Computed values

crystal; case; method; remark; result
gaseous Au(PF3); name: (trifluorophosphine)gold; binary-encounter-Bethe (BEB) theory on G0W0 levels//ωB97X-D3(BJ); not checked against measurements; "σ_max (total electron-impact ionization) 12.6 Å²; electron energy at the peak of the ionisation cross section 90 eV"
gaseous SF5Cl; name: chloropentafluorosulfur; binary-encounter-Bethe (BEB) theory on G0W0 levels//ωB97X-D3(BJ); this method missed its lab check; σ_max (total electron-impact ionization) 11.1 Å²
gaseous NbF5; name: niobium pentafluoride; binary-encounter-Bethe (BEB) theory on G0W0 levels//ωB97X-D3(BJ); not checked against measurements; "σ_max (total electron-impact ionization) 9.51 Å²; electron energy at the peak of the ionisation cross section 118 eV"
gaseous TiFCl2; name: dichlorofluorotitanium; binary-encounter-Bethe (BEB) theory on G0W0 levels//ωB97X-D3(BJ); not checked against measurements; "σ_max (total electron-impact ionization) 11.1 Å²; electron energy at the peak of the ionisation cross section 78 eV"
gaseous In(vinyl); name: vinylindium; binary-encounter-Bethe (BEB) theory on G0W0 levels//ωB97X-D3(BJ); this method missed its lab check; σ_max (total electron-impact ionization) 10.3 Å²
gaseous OsH2; name: osmium dihydride; binary-encounter-Bethe (BEB) theory on G0W0 levels//ωB97X-D3(BJ); not checked against measurements; "σ_max (total electron-impact ionization) 8.87 Å²; electron energy at the peak of the ionisation cross section 62 eV"
gaseous CuCl2; name: copper dichloride; binary-encounter-Bethe (BEB) theory on G0W0 levels//ωB97X-D3(BJ); not checked against measurements; "σ_max (total electron-impact ionization) 9.46 Å²; electron energy at the peak of the ionisation cross section 81 eV"
gaseous InFBr; name: bromofluoroindium; binary-encounter-Bethe (BEB) theory on Hartree-Fock orbitals with an ωB97M-V threshold; this method missed its lab check; σ_max (total electron-impact ionization) 8.43 Å²